Calculated properties

Formula & Symmetry & System & Method & Remark & Result \\
\hline
Hf6 P3 S5 Se1 & Cm, #8 & - & r2SCAN+D3(BJ) & - & ΔH$_{f}$ -1.66 eV/atom \\
As5 Ga6 In2 Sb3 & P3m1, #156 & Ge$_{As}$ defect (site 3 of 5), site fraction 1/15 & PET-OMat-S (machine-learned potential) & - & substitution energy 0.82 eV \\
L10 NiFe(110) slab & - & thickness t = 8.7 Å & PBEsol & - & net spin moment 1.70 μB/atom \\
Hf3 In2 Pd1 Pt2 Zn1 & Amm2, #38 & - & HSE06 & doubtful: it includes the strain energy of another functional's geometry & ΔH$_{f}$ -0.88 eV/atom \\
Nd1 S6 Y3(100) slab & P2$_{1}$/m, #11 & thickness t = 10.3 Å & HSE06 & - & VBM depth below vacuum 5.72 eV \\
Pd3 Pt5 & R$\bar{3}$m, #166 & - & vdW-DF-C09 & - & average DOS within approximately ±0.4 eV of the Fermi level 1.609 states/eV per atom \\
Ag1 Cu1 In2 S1 Te3 & Cm, #8 & - & PET-MAD-S 1.6 (machine-learned potential) & - & arithmetic mean of the Voigt and Reuss shear moduli 17.12 GPa; VRH-averaged elastic modulus E 45.87 GPa; maximum zone-centre vibrational frequency of the computational cell 282.5 cm^-1; mixing enthalpy with respect to I$\bar{4}$2m AgCuIn$_{2}$S$_{4}$ and I$\bar{4}$2m AgCuIn$_{2}$Te$_{4}$ 15.84 meV/atom; isotropic Poisson ratio (VRH) 0.340; longitudinal sound velocity v$_{l}$ (polycrystalline) 3.505 km s⁻¹ \\
As1 C2 In1 V4(11$\bar{2}$0) slab & P$\bar{6}$m2, #187 & thickness t = 7.6 Å & rev-vdW-DF2 & - & workfunction 4.27 eV \\